{"compound": "Sc3.75Hf1.25Ga3", "space_group": "No. 193", "system": "random-alloy phase", "method": "DFT (r2SCAN)", "mixing energy [meV atom⁻¹]": 2.1, "regular solution parameter Ω [eV per shared site]": 0.018, "total spin moment per atom [μ_B/atom]": 0.00, "density [g cm⁻³]": 6.09, "relative excess volume V^E/V_Vegard [%]": -0.6}
{"compound": "SnZnCuAgTe4", "space_group": "No. 82", "system": "interstitial hydrogen atom", "method": "r2SCAN+rVV10 with HSE06 band edges", "(+1/0) charge transition level above the VBM [eV]": 0.43, "(+1/0) charge transition level below the CBM [eV]": 0.01}